{"compound": "stannite Cu2ZnSiTe4", "space_group": "I-42m, tetragonal", "system": "bismuth substituting for tellurium, 1 in 16", "method": "DFT-PBEsol", "remark": "doubtful", "substitutional energy [eV]": 1.11}
{"compound": "ordered Hf0.25Ti0.75Se2", "space_group": "P1, triclinic", "method": "SevenNet-l3i5+D3(BJ) (machine-learned potential)", "shear sound speed (polycrystalline) [km s⁻¹]": 2.043, "ΘD (elastic) [K]": 249.6}